Calculated properties

P42/nmc tetragonal Hf₀.₅Zr₀.₅O₂, Sm on 12.5% of cation sites, compensating O vacancies on 3.12% of O sites, fully relaxed Hf₁₄Zr₁₄Sm₄O₆₂ supercell, one special quasi-random structure by DFT (r2SCAN) (remark: the same calculation in r2SCAN+rVV10 missed its lab check; the tetragonal cell is distorted, and is tetragonal only on average; nearer to cubic than to tetragonal) => average clamped static dielectric constant 33.3, lowest principal low-frequency permittivity at constant strain, electronic plus ionic 26.4, intermediate principal value of the clamped static dielectric tensor 31.6, largest principal static dielectric constant at fixed strain 42.0
monoclinic HfO₂, space group P21/c, with Sc on 3.12% and Ta on 3.12% of cation sites, fully relaxed Hf₃₀ScTaO₆₄ supercell, one special quasi-random structure by DFT-LDA => average clamped static dielectric constant 17.7, lowest principal low-frequency permittivity at constant strain, electronic plus ionic 14.4, intermediate principal value of the clamped static dielectric tensor 18.4, largest principal static dielectric constant at fixed strain 20.4
P21/c monoclinic phase of ZrO₂ with Ti dopants occupying 6.25% of cation sites, in-plane lattice fixed to the polar phase's (001) plane at -3% biaxial strain, most stable orientation of this phase, one Zr₃₀Ti₂O₆₄ special quasirandom structure by DFT (r2SCAN) (remark: not checked against measurements) => average clamped static dielectric constant 20.2, static ε^S33 in the film frame, long axis along the normal and twofold axis in the plane 16.7, mean optical dielectric constant 5.00, lowest principal low-frequency permittivity at constant strain, electronic plus ionic 16.3, intermediate principal value of the clamped static dielectric tensor 21.6, largest principal static dielectric constant at fixed strain 22.6
P42/nmc tetragonal ZrO₂, Ba on 3.12% of cation sites, compensating O vacancies on 1.56% of O sites, in-plane lattice fixed to the polar phase's (111) plane at +3% biaxial strain, most stable orientation of this phase, one Zr₃₁BaO₆₃ special quasirandom structure by DFT (r2SCAN) (remark: the same calculation in r2SCAN+rVV10 missed its lab check; the tetragonal cell is distorted, and is tetragonal only on average; linear only in small fields) => average clamped static dielectric constant 26.6, static relative permittivity perpendicular to the film plane, strain held fixed, 4-fold axis inclined about 55° to the normal 25.9, lowest principal low-frequency permittivity at constant strain, electronic plus ionic 20.6, intermediate principal value of the clamped static dielectric tensor 26.8, largest principal static dielectric constant at fixed strain 32.4
Ce-doped t-HfO₂ (P42/nmc, 6.25% Ce on cation sites), in-plane lattice fixed to the polar phase's (001) plane at -3% biaxial strain, most stable orientation of this phase, one Hf₃₀Ce₂O₆₄ special quasirandom structure by r2SCAN+rVV10 (remark: this method missed its lab check; functionals disagree widely) => average clamped static dielectric constant 50.9, static relative permittivity perpendicular to the film (constant strain, fourfold axis normal to the film) 17.6, lowest principal low-frequency permittivity at constant strain, electronic plus ionic 17.6, intermediate principal value of the clamped static dielectric tensor 56.8, largest principal static dielectric constant at fixed strain 78.2
perovskite (SrTiO₃)_4 containing 1 Sr-site La and 1 Ti-site Al, lowest arrangement found, (001) film clamped to the lattice of SrVO3, space group P2, pseudocubic axes a ≤ b, single domain at 0 K and fixed strain by DFT-LDA (remark: the same calculation in r2SCAN+rVV10 missed its lab check; for one orientation of the dopants; omits the quantum motion that keeps real SrTiO3 non-polar) => average static dielectric constant 71.1, static dielectric constant εs normal to the film plane 60.8, static κ along the a axis 59.4, εb(0) 93.2, total (ionic + electronic) dielectric constant in the c direction 60.8
tetragonal Hf₀.₅Zr₀.₅O₂ (P42/nmc), in-plane lattice fixed to the polar phase's (011) plane at +1% biaxial strain, most stable orientation of this phase, one Hf₁₆Zr₁₆O₆₄ special quasirandom structure by DFT-LDA (remark: the same calculation in r2SCAN+rVV10 missed its lab check; linear only in small fields; functionals disagree widely) => average clamped static dielectric constant 96.1, static permittivity normal to the film at fixed strain, with its fourfold axis in the film's plane 61.7, lowest principal low-frequency permittivity at constant strain, electronic plus ionic 18.4, intermediate principal value of the clamped static dielectric tensor 61.7, largest principal static dielectric constant at fixed strain 208.3
HfO₂ with the monoclinic P21/c structure, Y acceptors on 18.8% of the cation sublattice, O-site vacancies (4.69%) providing charge compensation, fully relaxed Hf₂₆Y₆O₆₁ supercell, one special quasi-random structure by DFT-LDA => average clamped static dielectric constant 16.7, lowest principal low-frequency permittivity at constant strain, electronic plus ionic 14.9, intermediate principal value of the clamped static dielectric tensor 17.1, largest principal static dielectric constant at fixed strain 18.1
rock-salt MgO supercell with 4 of its 16 Mg atoms replaced by Be, one quasi-random cell, (111) film at 0% biaxial strain, space group P1, pseudocubic axes a ≤ b ≤ c, single domain at 0 K and fixed strain by r2SCAN+rVV10 with PBEsol's Born charges and ε∞ (remark: this method missed its lab check; for one orientation of the dopants; r2SCAN+rVV10 misses the rise in permittivity seen in real (Be,Mg)O films) => average static dielectric constant 9.60, static dielectric constant εs normal to the film plane 9.06, static κ along the a axis 9.22, εb(0) 9.63, total (ionic + electronic) dielectric constant in the c direction 9.95
ZrO₂ with the monoclinic P21/c structure, Lu acceptors on 6.25% of the cation sublattice, O-site vacancies (1.56%) providing charge compensation, in-plane lattice fixed to the polar phase's (001) plane at +2% biaxial strain, most stable orientation of this phase, one Zr₃₀Lu₂O₆₃ special quasirandom structure by DFT-LDA (remark: not checked against measurements) => average clamped static dielectric constant 18.9, static out-of-plane κ at fixed strain, long and twofold axes in the film plane 21.3, mean optical dielectric constant 5.19, lowest principal low-frequency permittivity at constant strain, electronic plus ionic 16.1, intermediate principal value of the clamped static dielectric tensor 19.3, largest principal static dielectric constant at fixed strain 21.3
tetragonal (P42/nmc) ZrO2 with Ce on 12.5% of the cation sites, with the dopants filling adjacent cation planes in turn, normal to the polar phase's c axis, stress-free, Zr28Ce4O64 cell by r2SCAN+rVV10 (remark: this method missed its lab check) => average clamped static dielectric constant 46.7, lowest principal low-frequency permittivity at constant strain, electronic plus ionic 20.8, intermediate principal value of the clamped static dielectric tensor 55.6, largest principal static dielectric constant at fixed strain 63.6
Pca2₁ ZrO₂ with 6.25% Ga on cation sites, compensated by vacancies on 1.56% of O sites, (111) film, biaxial strain ε = +1%, one quasi-random cation arrangement in a Zr₃₀Ga₂O₆₃ cell by DFT (PBEsol) (remark: not checked against measurements) => average clamped static dielectric constant 29.1, out-of-plane static dielectric constant at fixed strain 30.3, mean optical dielectric constant 5.43, εa at fixed strain (static, long axis) 22.8, ε22(0), electronic plus ionic, at fixed strain 30.2, εc at fixed strain (static, polar axis) 34.3
polar orthorhombic (Pca21) HfO2 with Nd on 6.25% of the cation sites and compensating vacancies on 1.56% of the O sites, (001) film at +2% biaxial strain, one quasi-random Hf30Nd2O63 cell by DFT (r2SCAN) (remark: not checked against measurements) => average clamped static dielectric constant 25.4, out-of-plane static dielectric constant at fixed strain 26.6, mean optical dielectric constant 4.65, εa at fixed strain (static, long axis) 20.9, ε22(0), electronic plus ionic, at fixed strain 28.6, εc at fixed strain (static, polar axis) 26.6
ZrO₂ (Pca2₁) doped with Sn at 18.8% of the cation sublattice, fully relaxed Zr₂₆Sn₆O₆₄ supercell, one special quasi-random structure by hybrid DFT (HSE06) => average clamped static dielectric constant 24.9, εa at fixed strain (static, long axis) 18.5, ε22(0), electronic plus ionic, at fixed strain 26.3, εc at fixed strain (static, polar axis) 29.9
(Al, W)-codoped t-Hf₀.₅Zr₀.₅O₂ (P42/nmc) with dopants on 12.5% and 6.25% of cation sites, respectively, fully relaxed Hf₁₃Zr₁₃Al₄W₂O₆₄ supercell, one special quasi-random structure by DFT (r2SCAN) (remark: the same calculation in r2SCAN+rVV10 missed its lab check; the tetragonal cell is distorted, and is tetragonal only on average) => average clamped static dielectric constant 32.1, lowest principal low-frequency permittivity at constant strain, electronic plus ionic 18.3, intermediate principal value of the clamped static dielectric tensor 31.1, largest principal static dielectric constant at fixed strain 46.8
monoclinic (P21/c) HfO₂ with La on 6.25% and Si on 3.12% of cation sites and compensating vacancies on 1.56% of O sites, fully relaxed Hf₂₉La₂SiO₆₃ supercell, one special quasi-random structure by DFT (r2SCAN) => average clamped static dielectric constant 18.6, lowest principal low-frequency permittivity at constant strain, electronic plus ionic 15.5, intermediate principal value of the clamped static dielectric tensor 19.0, largest principal static dielectric constant at fixed strain 21.3
P42/nmc tetragonal HfO₂, Al on 6.25% of cation sites, compensating O vacancies on 1.56% of O sites, in-plane lattice fixed to the polar phase's (001) plane at +2% biaxial strain, most stable orientation of this phase, one Hf₃₀Al₂O₆₃ special quasirandom structure by r2SCAN+rVV10 (remark: this method missed its lab check; the tetragonal cell is distorted, and is tetragonal only on average) => average clamped static dielectric constant 30.0, static permittivity normal to the film at fixed strain, with its fourfold axis in the film's plane 34.5, lowest principal low-frequency permittivity at constant strain, electronic plus ionic 19.5, intermediate principal value of the clamped static dielectric tensor 34.5, largest principal static dielectric constant at fixed strain 35.9
t-phase (P42/nmc) Hf₀.₅Zr₀.₅O₂ with Y and Gd dopants on 3.12% and 3.12% of the cation sites and compensating vacancies on 1.56% of the O sublattice, fully relaxed Hf₁₅Zr₁₅YGdO₆₃ supercell, one special quasi-random structure by hybrid DFT (HSE06) (remark: the same calculation in r2SCAN+rVV10 missed its lab check) => average clamped static dielectric constant 51.7, lowest principal low-frequency permittivity at constant strain, electronic plus ionic 20.8, intermediate principal value of the clamped static dielectric tensor 61.9, largest principal static dielectric constant at fixed strain 72.3
P42/nmc tetragonal HfO₂, Y on 6.25% of cation sites, compensating O vacancies on 1.56% of O sites, in-plane lattice fixed to the polar phase's (001) plane at +3% biaxial strain, most stable orientation of this phase, one Hf₃₀Y₂O₆₃ special quasirandom structure by r2SCAN+rVV10 (remark: this method missed its lab check; the tetragonal cell is distorted, and is tetragonal only on average) => average clamped static dielectric constant 27.4, static permittivity normal to the film at fixed strain, with its fourfold axis in the film's plane 27.0, lowest principal low-frequency permittivity at constant strain, electronic plus ionic 17.3, intermediate principal value of the clamped static dielectric tensor 26.7, largest principal static dielectric constant at fixed strain 38.1
Pca2₁ ZrO₂ with 6.25% Er on cation sites, compensated by vacancies on 1.56% of O sites, (001) film, biaxial strain ε = -2%, one quasi-random cation arrangement in a Zr₃₀Er₂O₆₃ cell by DFT (PBEsol) (remark: not checked against measurements) => average clamped static dielectric constant 25.1, out-of-plane static dielectric constant at fixed strain 28.7, mean optical dielectric constant 5.43, εa at fixed strain (static, long axis) 20.9, ε22(0), electronic plus ionic, at fixed strain 25.6, εc at fixed strain (static, polar axis) 28.7
Pca2₁ ZrO₂ with 6.25% Mg on cation sites, compensated by vacancies on 3.12% of O sites, (111) film, biaxial strain ε = 0%, one quasi-random cation arrangement in a Zr₃₀Mg₂O₆₂ cell by r2SCAN+rVV10 (remark: not checked against measurements; linear only in small fields) => average clamped static dielectric constant 30.1, out-of-plane static dielectric constant at fixed strain 31.4, εa at fixed strain (static, long axis) 20.6, ε22(0), electronic plus ionic, at fixed strain 26.1, εc at fixed strain (static, polar axis) 43.6
P21/c monoclinic ZrO₂ with cation-site Nb (6.25%) and anion-site N (3.12%), fully relaxed Zr₃₀Nb₂O₆₂N₂ supercell, one special quasi-random structure by DFT-LDA => average clamped static dielectric constant 20.4, lowest principal low-frequency permittivity at constant strain, electronic plus ionic 16.3, intermediate principal value of the clamped static dielectric tensor 21.7, largest principal static dielectric constant at fixed strain 23.1
P42/nmc tetragonal Hf₀.₅Zr₀.₅O₂, Lu on 6.25% of cation sites, compensating O vacancies on 1.56% of O sites, in-plane lattice fixed to the polar phase's (111) plane at -2% biaxial strain, most stable orientation of this phase, one Hf₁₅Zr₁₅Lu₂O₆₃ special quasirandom structure by DFT (r2SCAN) (remark: the same calculation in r2SCAN+rVV10 missed its lab check; the tetragonal cell is distorted, and is tetragonal only on average) => average clamped static dielectric constant 33.9, static relative permittivity perpendicular to the film plane, strain held fixed, 4-fold axis inclined about 55° to the normal 34.7, lowest principal low-frequency permittivity at constant strain, electronic plus ionic 19.4, intermediate principal value of the clamped static dielectric tensor 40.3, largest principal static dielectric constant at fixed strain 42.0
P21/c monoclinic HfO₂ with cation-site Sc (3.12%) and anion-site H (1.56%), fully relaxed Hf₃₁ScO₆₃H supercell, one special quasi-random structure by DFT (PBEsol) => average clamped static dielectric constant 18.0, lowest principal low-frequency permittivity at constant strain, electronic plus ionic 14.9, intermediate principal value of the clamped static dielectric tensor 18.6, largest principal static dielectric constant at fixed strain 20.5
Ca-substituted perovskite SrTiO₃ (4 Ca on Sr sites per 8 formula units), one quasi-random cell, stress-free, space group Pmm2, pseudocubic axes a ≤ b ≤ c, single domain at 0 K and fixed strain by r2SCAN+rVV10 with PBEsol's Born charges and ε∞ (remark: this method missed its lab check; the perovskite cell's tilts and polarity may come from its cation order; a very soft mode makes the permittivity uncertain along one axis; the cell is polar, so this may be a frozen ferroelectric's response; omits the quantum motion that keeps real SrTiO3 non-polar) => average static dielectric constant 133, static κ along the a axis 119, εb(0) 244, total (ionic + electronic) dielectric constant in the c direction 37.4
rutile polymorph of TiO₂, (111) film clamped to the lattice of RuO2, space group C2/m, the ideal rutile cell's axes a ≤ b, single domain at 0 K and fixed strain by r2SCAN+rVV10 with PBEsol's Born charges and ε∞ (remark: this method missed its lab check; undoped rutile TiO2 comes out much too soft) => average static dielectric constant 210, static dielectric constant εs normal to the film plane 251, static κ along the a axis 129, εb(0) 129, total (ionic + electronic) dielectric constant in the c direction 373
ZrO₂ with the monoclinic P21/c structure, Sc acceptors on 6.25% of the cation sublattice, O-site vacancies (1.56%) providing charge compensation, in-plane lattice fixed to the polar phase's (001) plane at -1% biaxial strain, most stable orientation of this phase, one Zr₃₀Sc₂O₆₃ special quasirandom structure by DFT (PBEsol) (remark: not checked against measurements) => average clamped static dielectric constant 19.6, static ε^S33 in the film frame, long axis along the normal and twofold axis in the plane 16.7, mean optical dielectric constant 5.27, lowest principal low-frequency permittivity at constant strain, electronic plus ionic 16.5, intermediate principal value of the clamped static dielectric tensor 20.8, largest principal static dielectric constant at fixed strain 21.5
HfO₂ with the monoclinic P21/c structure, Sr acceptors on 3.12% of the cation sublattice, O-site vacancies (1.56%) providing charge compensation, in-plane lattice fixed to the polar phase's (001) plane at -3% biaxial strain, most stable orientation of this phase, one Hf₃₁SrO₆₃ special quasirandom structure by r2SCAN+rVV10 (remark: not checked against measurements) => average clamped static dielectric constant 16.5, static ε^S33 in the film frame, long axis along the normal and twofold axis in the plane 14.7, mean optical dielectric constant 4.59, lowest principal low-frequency permittivity at constant strain, electronic plus ionic 14.2, intermediate principal value of the clamped static dielectric tensor 17.3, largest principal static dielectric constant at fixed strain 18.1
t-phase (P42/nmc) ZrO₂ with La and Gd dopants on 6.25% and 6.25% of the cation sites and compensating vacancies on 3.12% of the O sublattice, fully relaxed Zr₂₈La₂Gd₂O₆₂ supercell, one special quasi-random structure by hybrid DFT (HSE06) (remark: the same calculation in r2SCAN+rVV10 missed its lab check) => average clamped static dielectric constant 41.4, lowest principal low-frequency permittivity at constant strain, electronic plus ionic 24.5, intermediate principal value of the clamped static dielectric tensor 39.0, largest principal static dielectric constant at fixed strain 60.7
monoclinic (P21/c) Hf0.5Zr0.5O2 with Ce on 6.25% of the cation sites, clamped to the polar phase's (001) plane at -3% biaxial strain, in its own lowest orientation, one quasi-random Hf15Zr15Ce2O64 cell by DFT-LDA (remark: not checked against measurements) => average clamped static dielectric constant 18.3, static ε^S33 in the film frame, long axis along the normal and twofold axis in the plane 15.8, mean optical dielectric constant 5.34, lowest principal low-frequency permittivity at constant strain, electronic plus ionic 15.6, intermediate principal value of the clamped static dielectric tensor 18.9, largest principal static dielectric constant at fixed strain 20.3
perovskite CaTiO3, (001) film at 0% biaxial strain, space group Pnma, pseudocubic axes a ≤ b, single domain at 0 K and fixed strain by DFT-LDA (remark: the same calculation in r2SCAN+rVV10 missed its lab check; functionals disagree over twofold along one direction; r2SCAN+rVV10 overestimates undoped CaTiO3's permittivity) => average static dielectric constant 191, static dielectric constant εs normal to the film plane 199, static κ along the a axis 181, εb(0) 194, total (ionic + electronic) dielectric constant in the c direction 199
Pca2₁ HfO₂ with 9.38% Ba on cation sites, compensated by vacancies on 4.69% of O sites, fully relaxed Hf₂₉Ba₃O₆₁ supercell, one special quasi-random structure by DFT-LDA (remark: a more distorted form of the stress-free polar phase is lower) => average clamped static dielectric constant 22.0, εa at fixed strain (static, long axis) 20.4, ε22(0), electronic plus ionic, at fixed strain 23.0, εc at fixed strain (static, polar axis) 22.7